Calculated properties

compound & symmetry & case & functional & remark & result \\
\hline
PbBi22TcAs8Se24 & P1 & - & r²SCAN+rVV10 & - & V/N 30 Å^3/atom \\
La4YON4 & I4/m & - & r²SCAN+rVV10 & - & shear modulus G 76 GPa; elastic modulus 192 GPa \\
La$_{3}$LiS$_{7}$Si(21$\bar{3}$1) surface & P6$_{3}$ & - & r2SCAN & - & surface energy 0.8 J/m^2 \\
CH$_{3}$NH$_{3}$TlGe$_{2}$Cl$_{6}$ & P1 & - & HSE06 & - & theoretical smallest direct band-gap energy E$_{g}$,dir 4.02 eV \\
AsCa$_{3}$LaSe$_{3}$ & I$\bar{4}$3m & - & HSE06 & - & theoretical energy gap 1.8 eV \\
O$_{13}$Si$_{4}$V$_{2}$ & P1 & - & r2SCAN & - & net magnetization 0.0 μB/atom \\
PdTeZr(0 0 1) surface & P4/nmm & slab: large & r2SCAN & - & E$_{ads}$ of CO (r2SCAN) -0.75 eV \\
Y2ScSi2 & Pnma & - & r2SCAN & the magnetic order is undecided & net magnetization 0.2 μB/atom \\
Al$_{8}$Ba$_{2}$S$_{13}$(1 0 1) surface & Pm & - & r2SCAN & - & surface energy 0.5 J/m^2 \\
Sn3Sb4 & R-3m & - & r²SCAN+rVV10 & - & shear modulus G 27 GPa; elastic modulus 68 GPa \\
O$_{4}$SeSi$_{2}$ & R$\bar{3}$m & - & HSE06 & - & theoretical smallest direct band-gap energy E$_{g}$,dir 3.55 eV; theoretical SOC-corrected band gap 3.39 eV \\
sodium lutetium double tungstate (NaLuW$_{2}$O$_{8}$) & I$\bar{4}$ & - & r2SCAN & - & K$_{0}$ 92 GPa \\